DFT results

Formula; Space group; System; Functional; N(E) within ~0.2 eV of EF [states/eV per atom]
Ti2RuRh intermetallic; Fm-3m, #225; (110)-oriented surface, film 10.8 angstroms in thickness; WC; 0.691
LuZnSn2 intermetallic; P4/nmm, #129; (100)-oriented surface, film 8.5 angstroms in thickness; PBEsol; 0.622